First-principles data

[PET-OMat-S (machine-learned potential)] (001)-oriented rock-salt NpAs surface, 11.4-Å-thick slab: surface energy = 0.77 J/m²
[HSE06] (10-10)-oriented CoPtCu4 surface in P-3m1, 4.5-Å-thick slab (remark: doubtful: it includes the strain energy of another functional's geometry): surface energy = 1.62 J/m²
[PBEsol] (110)-oriented BaSrIn surface in F-43m, 8.6-Å-thick slab: surface energy = 0.45 J/m²
[PBEsol] (100)-oriented SrCa2Zn2 surface in I4/mmm, 7.4-Å-thick slab: surface energy = 0.51 J/m²
[HSE12] (110)-oriented TiMoAl4 surface in Imma, 8.2-Å-thick slab (remark: doubtful: it includes the strain energy of another functional's geometry): surface energy = 1.98 J/m²
[MACE-MPA-0 (machine-learned potential)] (010)-oriented Sr3Mg2Au3Sn surface in Amm2, 6.7-Å-thick slab: surface energy = 0.65 J/m²
[LDA] FeNi5 in Cmmm, (010) surface, 15.6 Å film (remark: doubtful: it includes the strain energy of another functional's geometry): surface energy = 3.15 J/m²
[HSE06] CaPt2GaSn in P4/nmm, (100) surface, 8.5 Å film (remark: doubtful: it includes the strain energy of another functional's geometry): surface energy = 0.91 J/m²
[MACE-MPA-0 (machine-learned potential)] (001)-oriented CrPdAs surface in Pnma, 11.3-Å-thick slab: surface energy = 0.96 J/m²
[PBEsol] Sr2AuIn3 in Cm, (010) surface, 4.9 Å film: surface energy = 0.78 J/m²
[r2SCAN] (100)-oriented NbWMo surface in C2/m, 7.8-Å-thick slab: surface energy = 3.32 J/m²
[PBEsol] Nb2V2C3 in C2/m, (110) surface, 8.7 Å film: surface energy = 3.40 J/m²
[HSE06] (10-10)-oriented BaAu5 surface in P6/mmm, 8.0-Å-thick slab (remark: doubtful: it includes the strain energy of another functional's geometry): surface energy = 0.91 J/m²
[MS-B86bl] (001)-oriented Pt2Ni surface in I41/amd, 22.8-Å-thick slab (remark: doubtful: it includes the strain energy of another functional's geometry): surface energy = 2.72 J/m²
[r2SCAN] (100)-oriented Mn2Ni4Zn3 surface in C2/m, 11.2-Å-thick slab (remark: doubtful: it includes the strain energy of another functional's geometry): surface energy = 1.81 J/m²
[r²SCAN+rVV10] NiBi2 in Pa-3, (001) surface, 9.7 Å film (remark: doubtful: it includes the strain energy of another functional's geometry): surface energy = 0.55 J/m²
[PBEsol] (110)-oriented TaPt2 surface in I4/mmm, 4.8-Å-thick slab: surface energy = 1.99 J/m²
[optB88-vdW] (101)-oriented BaRuP surface in P4/nmm, 7.4-Å-thick slab (remark: doubtful: it includes the strain energy of another functional's geometry): surface energy = 0.97 J/m²
[r2SCAN] WRu3CoSi5 in P4mm, (110) surface, 8.2 Å film: surface energy = 1.45 J/m²
[EAM (force field)] (100)-oriented Pd5Au surface in C2/m, 6.8-Å-thick slab: surface energy = 1.40 J/m²
[PBEsol] (11-20)-oriented Y4CuZn2Ga surface in R-3m, 9.9-Å-thick slab: surface energy = 1.17 J/m²
[MACE-MPA-0 (machine-learned potential)] ErFe2B2 in I4/mmm, (100) surface, 3.6 Å film: surface energy = 2.05 J/m²
[PET-OMat-S (machine-learned potential)] (010)-oriented CdZn3S3Se surface in Cm, 9.8-Å-thick slab: surface energy = 0.31 J/m²
[optB86b-vdW] (010)-oriented ordered InP0.5As0.5 surface in Pmc21, 7.3-Å-thick slab (remark: doubtful: it includes the strain energy of another functional's geometry): surface energy = 0.56 J/m²
[r2SCAN] (100)-oriented Ba2AgSbO6 surface in I4/m, 5.6-Å-thick slab: surface energy = 0.98 J/m²
[MACE-MPA-0 (machine-learned potential)] CdSn3Te4 in P4/mmm, (110) surface, 15.5 Å film: surface energy = 0.17 J/m²
[HISS] AgInBi in Immm, (100) surface, 8.3 Å film (remark: doubtful: it includes the strain energy of another functional's geometry): surface energy = 0.56 J/m²
[HSE06] (001)-oriented BaPd8P2 surface in C2/m, 15.0-Å-thick slab (remark: doubtful: it includes the strain energy of another functional's geometry): surface energy = 1.03 J/m²
[r²SCAN+D3(BJ)-ATM+SOC] (10-10)-oriented Sc6ZnBi2 surface in P-62m, 6.7-Å-thick slab (remark: doubtful: it includes the strain energy of another functional's geometry): surface energy = 1.16 J/m²
[PET-OMAD-S (machine-learned potential)] (0001)-oriented BiAs3 surface in R-3m, 3.7-Å-thick slab: surface energy = 0.19 J/m²
[r²SCAN+SOC] (11-20)-oriented Sr2AsCl surface in R-3m, 4.5-Å-thick slab (remark: doubtful: it includes the strain energy of another functional's geometry): surface energy = 0.63 J/m²
[LDA] CsTiSeS2 in P-1, (110) surface, 10.3 Å film (remark: doubtful: it includes the strain energy of another functional's geometry): surface energy = 0.76 J/m²